Calculated properties

[r2SCAN with half a core hole] amorphous In-Ga-Zn-O (In:Ga:Zn = 2:3:1), O atom (neighbours Ga at 1.88 Å (which has 4 O), Ga at 1.93 Å (5 O), Zn at 2.17 Å (5 O), In at 2.29 Å (6 O)), quenched structure 5, no defects, broadening of 1 eV, energy axis shifted so the ZnO peak matches experiment (remark: not checked against measurements; a learned potential made the glass): O K-edge absorption intensity at the top of peak 1 of 3 (as a cross section) = 1.02 Mb, σ_peak (O K-edge, 2nd of 3 peaks) = 1.01 Mb, O K-edge NEXAFS cross section at the 3rd of 3 maxima = 0.91 Mb
[r2SCAN with a full core hole] amorphous ternary oxide containing gallium and zinc in a mole ratio of 1 to 1, O atom (neighbours Ga at 1.80 Å (which has 4 O), Ga at 1.88 Å (4 O), Zn at 1.95 Å (5 O)), quenched structure 4, no defects, broadening of 1 eV, energy axis shifted so the ZnO peak matches experiment (remark: not checked against measurements; a learned potential made the glass): O K-edge absorption intensity at the top of peak 1 of 4 (as a cross section) = 1.16 Mb, σ_peak (O K-edge, 2nd of 4 peaks) = 1.03 Mb, O K-edge NEXAFS cross section at the 3rd of 4 maxima = 0.77 Mb, O K-edge XAS intensity at the top of peak 4 of 4 (as a cross section) = 0.51 Mb
[LAK with a full core hole on r2SCAN geometries] amorphous In-Ga-Zn-O (In:Ga:Zn = 1:1:2), O atom (neighbours Zn at 1.85 Å (which has 3 O), Zn at 2.02 Å (4 O), Zn at 2.02 Å (4 O), In at 2.14 Å (5 O)), quenched structure 7 without defects, reorganized into a lower-energy form, spectrum broadened by 1 eV, energy scale aligned using the measured ZnO peak (remark: not checked against measurements; a learned potential made the glass): O K-edge absorption intensity at the top of peak 1 of 2 (as a cross section) = 1.00 Mb, σ_peak (O K-edge, 2nd of 2 peaks) = 0.82 Mb
[r2SCAN with a full core hole] amorphous ternary oxide containing indium and gallium in a mole ratio of 1 to 5, O atom (neighbours Ga at 1.82 Å (which has 4 O), Ga at 1.85 Å (4 O), Ga at 1.91 Å (4 O); 2.44 Å from the defect) at an O vacancy (charge +2; the missing O was bonded to 3 Ga; nearest metals Ga at 2.1 Å, Ga at 2.4 Å, Ga at 3.0 Å, Ga at 3.1 Å and Ga at 3.6 Å), broadening = 1 eV, energy calibrated to expt. ZnO peak (remark: not checked against measurements; a learned potential made the glass; includes a lasting rearrangement of the glass): O K-edge absorption intensity at the top of peak 1 of 2 (as a cross section) = 1.10 Mb, σ_peak (O K-edge, 2nd of 2 peaks) = 1.09 Mb
[LAK with a full core hole on r2SCAN geometries] amorphous In-Ga-Zn-O (In:Ga:Zn = 3:2:1), O atom (neighbours Ga at 1.86 Å (which has 4 O), In at 2.14 Å (5 O), In at 2.17 Å (5 O); 2.06 Å from the defect) at an O vacancy (charge +2; the missing O was bonded to 3 In; nearest metals In at 2.0 Å, In at 2.3 Å, In at 2.4 Å, Ga at 3.1 Å and Ga at 3.4 Å), broadening = 1 eV, energy calibrated to expt. ZnO peak (remark: not checked against measurements; a learned potential made the glass): O K-edge absorption intensity at the top of peak 1 of 3 (as a cross section) = 0.97 Mb, σ_peak (O K-edge, 2nd of 3 peaks) = 0.61 Mb, O K-edge NEXAFS cross section at the 3rd of 3 maxima = 0.41 Mb